Simulation summary

According to HSE06 ΔSCF on r2SCAN+rVV10 geometries, a surface Zn atom (bonded to 2 O and 2 F, and to F of the adsorbate; 2.7 Å below the adsorbate-free surface's top heavy atom) beside reacted ClF3 (split into ClF2 (on O and Zn) and F (on Zn)) on wurtzite ZnO(10-10) fluorinated to 11.9 F/nm² (0.75 nm⁻² coverage) (remark: its lab check passed, but had no case like this; the surface is metastable, as it has a lower form; other products may be lower) has a ΔEB(Zn 2p3/2) relative to the substrate line of 1.02 eV.
At the r²SCAN level, an O atom (neighbours Zn at 1.89 Å (which has 3 O), Zn at 1.89 Å (4 O), Zn at 1.90 Å (4 O); 3.46 Å from the defect) at an O vacancy with one H 2.2 Å away (charge -1; as H on metal; the missing O was bonded to 4 Zn; the metals nearest to the vacant site are Zn at 1.6 Å, Zn at 1.6 Å, Zn at 1.9 Å, Zn at 2.3 Å and Zn at 3.4 Å) in amorphous oxide of In and Zn in the atomic ratio 1:5 (remark: such values missed their lab check; a learned potential made the glass; it may ionize in a larger cell; metals trap two of the electrons, and in HSE06 such forms are almost never as stable as charge +1) shows a ¹⁷O quadrupolar coupling constant C_Q of 4.26 MHz and an asymmetry ηQ of the quadrupole coupling tensor of 0.34.
According to r2SCAN on HSE06 geometries, a Ge substitutional on Zr adjacent to a C substitutional on O in monoclinic zirconium oxide (charge +1, spin 1/2, on the O site with 4 Zr at a mean 2.21 Å, about C1 symmetry, nucleus: O with 3 Zr at 2.09 to 2.22 Å, 2.83 Å from the atom with the most spin) (remark: this charge is never the stable one; in a test radical the isotropic part was over 25% off the all-electron value) has an isotropic ¹⁷O hyperfine constant A_iso of -5.83 MHz and a ¹⁷O dipolar hyperfine coupling T (A∥ = a_iso + 2T) of -1.54 MHz.
According to HSE06, a Zn substitutional on Al adjacent to a S substitutional on N in aluminum nitride (most stable geometry for each charge state) (remark: not checked against measurements) has a relaxation volume of the defect with charge 0 of 14.9 Å^3, a slope of the defect formation energy versus biaxial strain in the (001) plane (tensile positive) for charge state 0 of -281 meV/%, a strain sensitivity of the defect formation energy under [100] uniaxial tensile stress, signed minimum over orientations (q = 0) of -108 meV/% and a dE_f/dε for uniaxial stress ∥ [100] (ε > 0 in tension, q = 0, max. over orientations) of -96 meV/%.